DFT results

compound  case  method  remark  ¹⁷O C_Q [MHz]  η (EFG)
low-density a-InGaZnO4 (ρ = 4.75 g/cm³)  O atom (bonded to 2 In and 1 Ga; 3.00 Å from the defect) at interstitial H (charge -1; as H on metal; nearest metals Zn at 1.6 Å, In at 2.5 Å, Zn at 2.7 Å, Zn at 3.0 Å and In at 3.1 Å)  DFT (r2SCAN)  such values missed their lab check; a learned potential made the glass; usually not the lowest form at this charge; includes a lasting rearrangement of the glass  5.36  0.39